DFT results

We ran r²SCAN+rVV10 on hexagonal Ti₂CS in P6₃/mmc (face: (0 0 1), rich: S) and found that its surface energy of the most stable (001) termination in the S-rich limit is 1.17 J/m^2 and its (001) work function (most stable termination, S-rich limit) is 5.76 eV.